DFT results

r²SCAN+U run on CoMn2O5 (Cc, monoclinic) finished: density = 5.03 g/cm³, energy above competing phases = 13 meV/atom
r2SCAN run on AgAl2Ga (R-3m, rhombohedral), (10-11) surface plane finished: work function = 4.27 eV
r²SCAN+U run on Mo3O8 (P21/c, monoclinic) finished: energy of formation = -1.91 eV/atom
r2SCAN run on Al3Mn13Ti8 (C2/m, monoclinic) finished: energy of formation = -0.18 eV/atom
r²SCAN+rVV10 run on ordered Cd0.5Zn0.5GeAsP (C2, monoclinic) finished: net moment = 0.00 μB/atom
r²SCAN+rVV10 run on MgO6SnZr2 (P21/m, monoclinic) finished: net moment = 0.00 μB/atom
HSE06 run on Cs4H2I3P (Fmm2, orthorhombic) finished: calculated band gap = 3.19 eV
r²SCAN, harmonic run on BBe7NO7 (P3m1, trigonal) finished: lowest optical phonon at Γ (negative if imaginary) by r2SCAN = 129 cm⁻¹, highest phonon at Γ without the LO shift by r2SCAN = 1104 cm⁻¹, lowest phonon among the waves that double the cell (negative if imaginary) by r2SCAN = 66 cm⁻¹, most imaginary phonon (negative, or 0 if there is none) by r2SCAN = 0 cm⁻¹, top of the phonon spectrum by r2SCAN = 1171 cm⁻¹, mean phonon frequency by r2SCAN = 655 cm⁻¹